DFT results

formula, symmetry, method, density [g/cm³], energy above competing phases [meV/atom]
orthorhombic Y2Te5, Cmcm, HSE06, 6.44, 22